Relaxed structures from a DFT study of interstitial Si at the Frank partial of vacancy type in Si (Fd-3m)

They can include metastable forms and reference structures, such as a clean host or a free molecule. Learned potentials proposed many of the starting structures, and made any amorphous part.

The defect in the dipole's cell (Si617), relaxed in r2SCAN:
617
Lattice="21.269 -20.057 -2.2998 19.0102 20.057 1.6686 0 0 15.3992" pbc="T T T"
Si 31.865 -7.099 -0.561
Si 34.044 -6.1 -0.578
Si 34.065 -3.717 -0.592
Si 29.537 -3.466 -0.597
Si 36.28 -2.804 -0.624
Si 29.714 -10.623 -0.45
Si 22.984 -13.398 -0.361
Si 23.013 -11.051 -0.366
Si 25.24 -10.2 -0.398
Si 25.262 -7.854 -0.397
Si 20.748 -7.287 -0.359
Si 27.446 -6.904 -0.441
Si 20.748 -4.978 -0.355
Si 27.444 -4.565 -0.417
Si 22.953 -4.202 -0.367
Si 18.619 -1.13 -0.369
Si 18.422 -17.279 -0.338
Si 20.697 -16.528 -0.346
Si 20.729 -14.179 -0.339
Si 16.182 -13.302 -0.296
Si 16.202 -10.939 -0.289
Si 18.485 -10.328 -0.327
Si 18.507 -8.009 -0.336
Si 14.026 -6.858 -0.288
Si 14.045 -4.527 -0.327
Si 16.353 -4.159 -0.344
Si 22.828 -1.914 -0.314
Si 24.954 -1.085 -0.253
Si 11.759 -9.674 -0.178
Si 11.735 -7.293 -0.154
Si 7.352 -6.029 -0.074
Si 24.885 1.182 -0.117
Si 7.388 -3.618 -0.039
Si 9.661 -2.875 -0.045
Si 2.811 -0.379 0.042
Si 7.311 0.441 0.131
Si 27.165 1.458 0.073
Si 9.548 -0.345 0.244
Si 30.655 0.443 0.84
Si 32.886 -0.412 1.136
Si 30.739 -3.993 1.34
Si 32.878 -2.877 1.28
Si 13.195 -1.359 1.275
Si 39.693 -0.381 1.302
Si 37.445 0.393 1.274
Si 30.734 -6.397 1.383
Si 15.474 -1.135 1.43
Si 30.588 3.01 1.403
Si 32.874 3.684 1.375
Si 32.915 6.108 1.416
Si 26.364 -13.27 1.537
Si 26.391 -10.898 1.524
Si 28.577 -9.912 1.485
Si 28.611 -7.531 1.479
Si 24.123 -7.146 1.536
Si 26.315 -3.875 1.529
Si 15.449 1.129 1.526
Si 21.849 -17.288 1.576
Si 24.109 -16.493 1.569
Si 17.307 -14.12 1.619
Si 24.133 -14.132 1.561
Si 19.586 -13.422 1.591
Si 19.618 -11.082 1.593
Si 21.873 -10.319 1.564
Si 15.11 -10.078 1.645
Si 21.897 -7.985 1.563
Si 15.112 -7.734 1.629
Si 17.404 -7.232 1.592
Si 17.43 -4.935 1.58
Si 24.126 -4.815 1.553
Si 19.65 -4.22 1.572
Si 12.971 -3.642 1.597
Si 19.649 -1.914 1.554
Si 21.799 -1.142 1.611
Si 17.558 1.949 1.603
Si 26.252 6.95 1.641
Si 28.518 7.492 1.578
Si 28.503 9.845 1.567
Si 24.075 10.997 1.627
Si 24.09 13.357 1.631
Si 12.835 -10.621 1.722
Si 26.122 -1.569 1.689
Si 21.728 1.158 1.679
Si 17.366 4.226 1.68
Si 23.948 4.205 1.675
Si 12.779 4.408 1.738
Si 26.242 4.616 1.679
Si 19.564 5.008 1.674
Si 19.549 7.314 1.679
Si 14.994 7.793 1.713
Si 21.784 8.047 1.664
Si 15.025 10.152 1.714
Si 21.797 10.366 1.655
Si 17.249 11.037 1.686
Si 17.278 13.389 1.68
Si 19.531 14.187 1.663
Si 19.558 16.537 1.667
Si 21.83 17.295 1.661
Si 8.405 -6.951 1.845
Si 10.657 -6.345 1.796
Si 10.666 -3.932 1.84
Si 23.869 1.93 1.786
Si 12.805 6.782 1.751
Si 10.569 10.562 1.763
Si 3.971 -3.543 1.912
Si 6.241 -2.789 1.901
Si 3.986 2.8 1.944
Si 10.695 3.137 1.931
Si 6.225 3.654 1.934
Si 6.235 6.044 1.908
Si 8.418 7.035 1.875
Si 6.19 -0.381 2.03
Si 27.72 0.155 2.011
Si 3.95 0.409 1.98
Si 10.572 0.676 2.227
Si 29.778 -0.646 2.851
Si 12.618 -0.115 3.143
Si 34.033 0.406 3.104
Si 34.028 -3.654 3.215
Si 29.59 -3.144 3.21
Si 36.265 -2.792 3.216
Si 36.281 -0.394 3.171
Si 31.873 -7.105 3.3
Si 34.032 -6.06 3.252
Si 34.01 2.825 3.275
Si 36.283 3.569 3.264
Si 29.716 -10.623 3.403
Si 27.477 -6.812 3.409
Si 27.518 -4.432 3.425
Si 16.479 -1.896 3.371
Si 14.241 1.581 3.447
Si 29.614 4.04 3.38
Si 29.609 6.457 3.428
Si 31.862 7.047 3.364
Si 18.421 -17.278 3.514
Si 20.697 -16.525 3.505
Si 20.73 -14.175 3.511
Si 22.988 -13.388 3.489
Si 23.022 -11.037 3.484
Si 18.477 -10.337 3.523
Si 25.252 -10.17 3.453
Si 18.498 -8.019 3.514
Si 25.287 -7.811 3.453
Si 20.737 -7.297 3.492
Si 20.733 -4.99 3.496
Si 14.043 -4.535 3.522
Si 16.35 -4.163 3.504
Si 22.933 -4.216 3.485
Si 22.783 -1.933 3.549
Si 18.625 -1.135 3.471
Si 18.567 1.164 3.53
Si 25.164 10.143 3.549
Si 27.429 10.733 3.501
Si 16.177 -13.315 3.554
Si 16.195 -10.951 3.561
Si 14.021 -6.868 3.559
Si 24.895 -1.115 3.607
Si 20.709 1.938 3.596
Si 27.32 3.699 3.593
Si 13.982 3.861 3.638
Si 20.658 4.244 3.596
Si 16.17 4.813 3.615
Si 22.87 4.971 3.599
Si 16.163 7.138 3.631
Si 22.883 7.271 3.59
Si 25.165 7.8 3.568
Si 18.386 7.993 3.608
Si 18.402 10.326 3.607
Si 13.886 10.859 3.649
Si 20.652 11.103 3.584
Si 13.915 13.23 3.641
Si 20.678 13.442 3.584
Si 16.133 14.128 3.609
Si 22.953 14.152 3.563
Si 16.154 16.493 3.601
Si 18.408 17.298 3.595
Si 11.756 -9.695 3.666
Si 11.73 -7.308 3.693
Si 24.868 1.153 3.726
Si 11.669 7.47 3.689
Si 11.707 9.855 3.684
Si 7.348 -6.016 3.778
Si 7.386 -3.61 3.812
Si 9.661 -2.873 3.805
Si 9.549 3.881 3.85
Si 9.56 6.307 3.799
Si 2.81 -0.378 3.893
Si 0.561 0.392 3.867
Si 27.148 1.396 3.89
Si 7.363 2.872 3.863
Si 7.31 0.441 3.982
Si 9.548 -0.345 4.094
Si 30.737 0.376 4.894
Si 32.961 -0.425 5.029
Si 30.731 -3.901 5.143
Si 32.906 -2.87 5.145
Si 13.201 -1.362 5.122
Si 39.681 -0.379 5.146
Si 37.426 0.393 5.116
Si 30.723 -6.341 5.205
Si 30.61 2.924 5.243
Si 32.877 3.663 5.226
Si 28.577 -9.896 5.328
Si 28.616 -7.507 5.319
Si 15.482 -1.137 5.277
Si 32.912 6.086 5.269
Si 21.846 -17.287 5.428
Si 24.108 -16.491 5.419
Si 24.133 -14.129 5.41
Si 19.586 -13.423 5.442
Si 26.364 -13.264 5.385
Si 19.618 -11.083 5.442
Si 26.394 -10.889 5.371
Si 21.873 -10.318 5.413
Si 21.896 -7.985 5.411
Si 17.397 -7.237 5.442
Si 24.124 -7.142 5.384
Si 17.423 -4.94 5.43
Si 24.128 -4.814 5.398
Si 19.641 -4.225 5.423
Si 26.318 -3.867 5.372
Si 12.972 -3.644 5.444
Si 19.626 -1.919 5.41
Si 15.452 1.127 5.376
Si 28.544 7.391 5.374
Si 28.514 9.777 5.392
Si 17.307 -14.122 5.471
Si 15.105 -10.086 5.494
Si 15.107 -7.741 5.478
Si 26.084 -1.575 5.548
Si 21.769 -1.148 5.468
Si 21.721 1.152 5.53
Si 17.561 1.945 5.453
Si 17.367 4.222 5.529
Si 23.951 4.189 5.52
Si 26.252 4.581 5.518
Si 19.563 5.005 5.523
Si 26.261 6.919 5.481
Si 19.548 7.312 5.529
Si 21.782 8.047 5.515
Si 21.795 10.366 5.505
Si 17.251 11.037 5.536
Si 24.072 10.999 5.477
Si 17.28 13.39 5.53
Si 24.089 13.36 5.481
Si 19.532 14.188 5.513
Si 19.559 16.539 5.518
Si 21.83 17.297 5.512
Si 12.83 -10.632 5.572
Si 10.657 -6.349 5.641
Si 23.864 1.915 5.631
Si 12.781 4.404 5.587
Si 12.807 6.777 5.599
Si 14.996 7.789 5.565
Si 15.029 10.147 5.565
Si 10.573 10.557 5.621
Si 8.407 -6.96 5.678
Si 10.666 -3.934 5.687
Si 8.418 7.035 5.727
Si 3.971 -3.542 5.762
Si 6.241 -2.787 5.753
Si 3.95 0.41 5.83
Si 3.985 2.8 5.794
Si 10.697 3.134 5.78
Si 6.225 3.654 5.785
Si 6.236 6.044 5.759
Si 6.19 -0.38 5.881
Si 27.695 0.13 5.871
Si 10.574 0.674 6.076
Si 29.73 -0.686 6.769
Si 36.304 -0.398 7.039
Si 12.62 -0.118 6.99
Si 34.067 0.399 6.991
Si 31.873 -7.098 7.114
Si 34.039 -6.067 7.099
Si 34.045 -3.667 7.072
Si 29.597 -3.167 7.07
Si 36.275 -2.795 7.071
Si 34.013 2.818 7.134
Si 36.284 3.568 7.118
Si 29.716 -10.62 7.242
Si 16.476 -1.895 7.226
Si 29.617 3.983 7.225
Si 31.86 7.033 7.212
Si 22.989 -13.387 7.338
Si 23.023 -11.035 7.332
Si 25.253 -10.168 7.301
Si 25.289 -7.809 7.299
Si 20.736 -7.299 7.34
Si 27.481 -6.811 7.256
Si 20.732 -4.992 7.344
Si 27.513 -4.432 7.27
Si 22.932 -4.219 7.331
Si 18.621 -1.134 7.331
Si 14.242 1.578 7.295
Si 29.614 6.416 7.265
Si 27.433 10.718 7.318
Si 18.417 -17.277 7.371
Si 20.695 -16.525 7.358
Si 20.731 -14.174 7.362
Si 16.174 -13.317 7.405
Si 16.193 -10.952 7.411
Si 18.476 -10.339 7.372
Si 18.496 -8.02 7.363
Si 14.022 -6.864 7.407
Si 14.042 -4.533 7.371
Si 16.35 -4.162 7.355
Si 22.763 -1.939 7.401
Si 18.567 1.164 7.384
Si 20.71 1.937 7.448
Si 27.317 3.676 7.445
Si 20.659 4.243 7.444
Si 22.874 4.966 7.443
Si 22.887 7.266 7.434
Si 25.17 7.792 7.404
Si 25.167 10.137 7.39
Si 20.653 11.104 7.434
Si 20.679 13.442 7.433
Si 22.953 14.153 7.412
Si 16.145 16.499 7.442
Si 18.402 17.301 7.441
Si 11.756 -9.688 7.511
Si 11.731 -7.303 7.54
Si 24.869 -1.118 7.465
Si 13.983 3.858 7.487
Si 16.171 4.808 7.464
Si 16.166 7.133 7.479
Si 11.674 7.462 7.537
Si 18.386 7.992 7.458
Si 11.716 9.843 7.53
Si 18.403 10.325 7.456
Si 13.884 10.871 7.489
Si 13.909 13.252 7.472
Si 16.132 14.133 7.454
Si 7.352 -6.029 7.621
Si 24.852 1.149 7.583
Si 9.562 6.303 7.648
Si 7.388 -3.618 7.659
Si 9.662 -2.875 7.654
Si 2.806 -0.378 7.74
Si 0.555 0.393 7.713
Si 27.131 1.376 7.746
Si 7.364 2.871 7.712
Si 9.55 3.878 7.699
Si 7.312 0.44 7.831
Si 9.549 -0.347 7.943
Si 30.71 0.316 8.79
Si 32.952 -0.453 8.888
Si 30.74 -6.39 9.038
Si 30.754 -3.977 8.973
Si 32.911 -2.903 9.002
Si 13.197 -1.361 8.974
Si 39.692 -0.38 9.001
Si 37.443 0.393 8.977
Si 15.476 -1.136 9.13
Si 30.602 2.911 9.121
Si 32.87 3.655 9.082
Si 32.908 6.084 9.123
Si 26.364 -13.268 9.233
Si 26.393 -10.895 9.218
Si 28.578 -9.908 9.173
Si 28.617 -7.524 9.161
Si 24.124 -7.146 9.231
Si 24.124 -4.817 9.244
Si 26.313 -3.877 9.219
Si 15.45 1.128 9.227
Si 28.535 7.432 9.183
Si 28.508 9.803 9.219
Si 21.85 -17.289 9.277
Si 24.11 -16.492 9.268
Si 17.304 -14.12 9.323
Si 24.133 -14.131 9.259
Si 19.585 -13.424 9.291
Si 19.618 -11.083 9.291
Si 21.873 -10.319 9.262
Si 15.112 -10.07 9.342
Si 21.897 -7.985 9.259
Si 15.112 -7.729 9.327
Si 17.404 -7.23 9.291
Si 17.428 -4.933 9.28
Si 19.648 -4.22 9.273
Si 12.971 -3.644 9.295
Si 19.634 -1.915 9.269
Si 21.78 -1.145 9.332
Si 17.559 1.946 9.305
Si 26.261 6.931 9.322
Si 24.076 10.996 9.321
Si 24.09 13.356 9.328
Si 12.837 -10.61 9.419
Si 26.071 -1.585 9.393
Si 21.723 1.155 9.386
Si 17.367 4.223 9.38
Si 23.951 4.195 9.37
Si 12.781 4.401 9.437
Si 26.249 4.593 9.357
Si 19.565 5.006 9.372
Si 12.81 6.773 9.448
Si 19.55 7.313 9.378
Si 14.996 7.79 9.408
Si 21.786 8.046 9.361
Si 15.029 10.148 9.404
Si 21.798 10.365 9.353
Si 10.573 10.561 9.45
Si 17.251 11.037 9.383
Si 17.279 13.391 9.376
Si 19.531 14.189 9.361
Si 19.556 16.539 9.364
Si 21.828 17.297 9.36
Si 8.409 -6.964 9.529
Si 10.658 -6.348 9.49
Si 10.665 -3.934 9.537
Si 23.867 1.922 9.492
Si 3.971 -3.544 9.61
Si 6.242 -2.792 9.6
Si 3.987 2.8 9.642
Si 10.697 3.133 9.63
Si 6.225 3.654 9.633
Si 6.236 6.045 9.606
Si 8.418 7.036 9.571
Si 6.189 -0.383 9.728
Si 27.692 0.104 9.733
Si 3.949 0.409 9.677
Si 10.572 0.673 9.925
Si 29.676 -0.903 10.557
Si 12.618 -0.117 10.841
Si 34.055 0.377 10.846
Si 34.048 -6.107 10.938
Si 34.067 -3.724 10.905
Si 29.581 -3.311 10.881
Si 36.279 -2.804 10.919
Si 36.302 -0.403 10.885
Si 31.874 -7.118 10.967
Si 33.989 2.813 11
Si 36.27 3.565 10.977
Si 29.576 4.143 11.008
Si 29.715 -10.628 11.091
Si 25.248 -10.183 11.15
Si 25.279 -7.829 11.147
Si 27.471 -6.856 11.102
Si 27.492 -4.496 11.111
Si 16.474 -1.893 11.077
Si 14.24 1.58 11.147
Si 29.594 6.522 11.081
Si 31.863 7.062 11.058
Si 18.422 -17.283 11.216
Si 20.697 -16.528 11.204
Si 20.729 -14.177 11.211
Si 22.986 -13.393 11.188
Si 23.019 -11.043 11.182
Si 18.494 -10.317 11.222
Si 18.51 -8.002 11.213
Si 20.748 -7.286 11.19
Si 20.742 -4.98 11.195
Si 14.045 -4.53 11.221
Si 16.353 -4.16 11.205
Si 22.945 -4.21 11.184
Si 18.619 -1.131 11.183
Si 18.565 1.167 11.235
Si 25.168 10.141 11.239
Si 27.435 10.715 11.169
Si 16.202 -13.268 11.256
Si 16.214 -10.914 11.26
Si 14.025 -6.861 11.259
Si 22.788 -1.928 11.264
Si 24.909 -1.109 11.332
Si 20.707 1.942 11.299
Si 27.31 3.719 11.293
Si 13.982 3.86 11.338
Si 20.659 4.247 11.294
Si 16.17 4.814 11.313
Si 22.873 4.973 11.292
Si 16.163 7.14 11.328
Si 22.888 7.272 11.283
Si 25.172 7.798 11.252
Si 18.387 7.994 11.306
Si 18.403 10.326 11.304
Si 13.888 10.857 11.332
Si 20.654 11.103 11.282
Si 13.918 13.229 11.312
Si 20.678 13.442 11.282
Si 16.135 14.127 11.303
Si 22.953 14.151 11.26
Si 16.154 16.492 11.294
Si 18.408 17.299 11.292
Si 11.759 -9.68 11.363
Si 11.732 -7.297 11.391
Si 24.877 1.16 11.439
Si 11.672 7.465 11.381
Si 11.711 9.848 11.369
Si 7.352 -6.029 11.471
Si 7.388 -3.618 11.509
Si 9.661 -2.875 11.504
Si 9.55 3.879 11.547
Si 9.561 6.304 11.494
Si 2.813 -0.38 11.591
Si 0.564 0.391 11.565
Si 27.164 1.414 11.58
Si 7.364 2.871 11.56
Si 7.31 0.439 11.679
Si 9.548 -0.346 11.792
Si 30.762 -0.349 12.595
Si 33.061 -0.617 12.737
Si 30.744 -4 12.843
Si 13.195 -1.36 12.824
Si 39.694 -0.382 12.849
Si 37.445 0.387 12.823
Si 30.735 -6.404 12.892
Si 32.968 -3.017 12.854
Si 32.914 3.763 12.944
Si 28.578 -9.92 13.024
Si 28.612 -7.541 13.015
Si 15.475 -1.135 12.981
Si 30.561 3.546 13.037
Si 32.944 6.162 12.976
Si 21.85 -17.29 13.126
Si 24.11 -16.494 13.117
Si 24.132 -14.134 13.109
Si 19.587 -13.422 13.141
Si 26.364 -13.273 13.083
Si 19.62 -11.08 13.142
Si 26.391 -10.902 13.069
Si 21.875 -10.319 13.113
Si 21.899 -7.984 13.11
Si 17.411 -7.222 13.142
Si 24.128 -7.149 13.082
Si 17.434 -4.927 13.131
Si 24.133 -4.816 13.096
Si 19.654 -4.215 13.124
Si 26.334 -3.883 13.07
Si 12.972 -3.643 13.146
Si 19.635 -1.911 13.117
Si 15.448 1.128 13.078
Si 28.535 7.439 13.064
Si 28.511 9.808 13.081
Si 17.308 -14.117 13.169
Si 15.123 -10.055 13.196
Si 15.12 -7.717 13.18
Si 26.172 -1.576 13.226
Si 21.78 -1.136 13.178
Si 21.73 1.164 13.231
Si 17.556 1.949 13.155
Si 17.366 4.226 13.229
Si 23.95 4.206 13.22
Si 26.247 4.613 13.216
Si 19.564 5.008 13.222
Si 26.258 6.945 13.177
Si 19.55 7.315 13.228
Si 21.785 8.048 13.211
Si 21.798 10.366 13.203
Si 17.25 11.036 13.234
Si 24.076 10.996 13.173
Si 17.278 13.389 13.228
Si 24.09 13.357 13.178
Si 19.531 14.187 13.211
Si 19.558 16.537 13.216
Si 21.831 17.295 13.21
Si 12.848 -10.586 13.275
Si 10.658 -6.347 13.343
Si 23.874 1.933 13.338
Si 12.779 4.408 13.287
Si 12.805 6.782 13.298
Si 14.994 7.794 13.261
Si 15.025 10.152 13.259
Si 10.574 10.548 13.3
Si 8.408 -6.961 13.383
Si 10.665 -3.933 13.388
Si 8.418 7.032 13.42
Si 3.972 -3.545 13.461
Si 6.243 -2.792 13.451
Si 3.952 0.408 13.528
Si 3.987 2.798 13.492
Si 10.695 3.137 13.48
Si 6.226 3.652 13.482
Si 6.236 6.042 13.455
Si 6.191 -0.383 13.58
Si 27.821 0.23 13.642
Si 29.971 1.446 13.734
Si 10.571 0.676 13.775
Si 29.6 -1.115 14.523
Si 36.312 -0.405 14.738
Si 12.616 -0.115 14.691
Si 34.072 0.379 14.673
Si 34.002 2.817 14.827
Si 36.278 3.567 14.814
Si 16.475 -1.892 14.926
Si 31.87 7.095 14.923
Si 14.238 1.582 14.997
Si 29.583 4.311 15.044
Si 29.584 6.64 15.043
Si 27.434 10.718 15.03
Si 18.567 1.169 15.082
Si 20.71 1.943 15.147
Si 20.659 4.249 15.145
Si 22.872 4.975 15.145
Si 22.886 7.274 15.135
Si 25.169 7.801 15.11
Si 25.166 10.144 15.094
Si 20.653 11.103 15.133
Si 20.678 13.441 15.133
Si 22.954 14.15 15.111
Si 16.152 16.49 15.147
Si 18.408 17.297 15.143
Si 27.319 3.765 15.155
Si 13.981 3.863 15.188
Si 16.17 4.814 15.164
Si 16.163 7.14 15.18
Si 11.67 7.47 15.237
Si 18.386 7.994 15.157
Si 11.707 9.855 15.229
Si 18.402 10.326 15.156
Si 13.884 10.864 15.192
Si 13.911 13.239 15.179
Si 16.133 14.126 15.156
Si 9.56 6.307 15.347
Si 0.562 0.39 15.415
Si 7.364 2.872 15.411
Si 9.549 3.881 15.398
